Calculated properties

According to LDA, CdGeBi2 [I-42d, tetragonal] (remark: without LO-TO splitting) has a highest-frequency Γ mode without LO–TO splitting of 189 1/cm.
According to PBEsol, Re3Si4 [I4/mmm, tetragonal] (at 16 GPa) (remark: without LO-TO splitting) has a highest-frequency Γ mode without LO–TO splitting of 469 1/cm.